## CaNiC(001) (P4_2/mmc)
r2SCAN results
E_vac − E_F: 1.5 eV

## Ta3Tc(103) (P4/nmm)
r2SCAN results
E_vac − E_F: 4.3 eV

## TiTaRe2(12-38) (R-3m)
PBEsol results
E_vac − E_F: 4.2 eV

## CaFeCoB6(130) (Imm2)
r2SCAN results
E_vac − E_F: 4.0 eV